Simulation summary

Formula; Space group; Case; Functional; Result
calcium magnesium germanide CaMg4Ge3; P4/mmm, no. 123; -; TPSS; DOS within ~0.4 eV of EF 0.208 states/eV per atom
Ba3Sc2Bi4 intermetallic; C2/m, no. 12; (110) slab, d_slab = 13.8 Å; HSE06; conduction band minimum below the vacuum level 2.70 eV
titanium vanadium nitride TiV2N; P4/nmm, no. 129; -; PBEsol; atomic volume 11.4 Å³/atom
strontium palladium gallium silicide SrPd2GaSi; P4/nmm, no. 129; -; optB88-vdW; DOS within ~0.4 eV of EF 0.552 states/eV per atom